First-principles data

crystal & system & functional & remark & result \\
\hline
HCOOH* → COOH* + H* on Ru(0001) with 1.3 nm⁻² of preadsorbed 1,3-cyclohexadiene & 1.59 nm² cell, chd: 1,3-cyclohexadiene & harmonic transition-state theory on rev-vdW-DF2 & this method missed its lab check on clean surfaces' barriers; the search may have missed a lower arrangement of the layer & log10 k_fwd (s⁻¹) at 200 °C 11.8; log10 k_fwd (s⁻¹) at 300 °C 11.9; log10 k_fwd (s⁻¹) at 400 °C 12.0; log10 of the backward rate constant in site⁻¹ s⁻¹ at 300 °C and unit coverages 4.4 \\
dissociation of adsorbed Rh(CH2CHCH2)(CO)2 to adsorbed Rh(CH2CHCH2)(CO) and CO on the Rh(211) surface with CH2CHCH2 preadsorbed at a coverage of 1.9 nm⁻² & supercell area of 1.07 nm² & harmonic transition-state theory on r2SCAN+rVV10//rev-vdW-DF2 & the same calculation in rev-vdW-DF2 missed its lab check on clean surfaces' barriers; the layer rearranges into a higher form than its reference, and a lower one may exist; the slab's lower magnetic state isn't used; may be too fast, as any rise to the separated fragments isn't counted & log10 k_fwd (s⁻¹) at 200 °C 10.9; log10 k_fwd (s⁻¹) at 300 °C 11.4; log10 k_fwd (s⁻¹) at 400 °C 11.7; log10 of the reactive sticking coefficient at 300 °C, neglecting site blocking by the layer 0.0 \\
Ir(acac)(CO)2(ads) → Ir(acac)(CO)(ads) + CO(ads) on Ir(100) & acac: acetylacetonate & harmonic transition-state theory on r2SCAN+rVV10//rev-vdW-DF2 & the same calculation in rev-vdW-DF2 missed its lab check on barriers; the barrier may be too low, as DFT didn't follow the whole path; it probably has a faster way to split & log10 k_fwd (s⁻¹) at 200 °C 12.5; log10 k_fwd (s⁻¹) at 300 °C 12.7; log10 k_fwd (s⁻¹) at 400 °C 12.9; log10 of the backward rate constant in site⁻¹ s⁻¹ at 300 °C and unit coverages 5.1; log10 γ at 300 °C, γ = reaction probability per gas-surface collision 0.0 \\
chlorine-assisted abstraction H2O2* + Cl* → OOH* + HCl* on Mo(110) precovered with 8.9 Cl per nm² & supercell area of 1.12 nm² & harmonic transition-state theory on optB88-vdW//rev-vdW-DF2 & the same calculation in rev-vdW-DF2 missed its lab check on clean surfaces' barriers; an adsorbed state may be short-lived; only a state on top of the layer, and a chemisorbed one may have been missed; the saddle has no imaginary mode on a rigid slab; the layer rearranges into a higher form than its reference, and a lower one may exist; may be too fast, as any rise to the separated fragments isn't counted; a reactant or product has no intact minimum & log10 k_fwd (s⁻¹ per site, unit coverages) at 200 °C 5.2; log10 k_fwd (s⁻¹ per site, unit coverages) at 300 °C 6.1; log10 k_fwd (s⁻¹ per site, unit coverages) at 400 °C 6.8 \\
reaction Ru(acac)2* → Ru(acac)* + acac* on Al-terminated RuAl(100) precovered with 7.4 Al per nm² & 1.61 nm² cell, acac: acetylacetonate & harmonic transition-state theory on rev-vdW-DF2 & this method missed its lab check on clean surfaces' barriers & log10 k_fwd (s⁻¹) at 200 °C 9.8; log10 k_fwd (s⁻¹) at 300 °C 10.6; log10 k_fwd (s⁻¹) at 400 °C 11.1 \\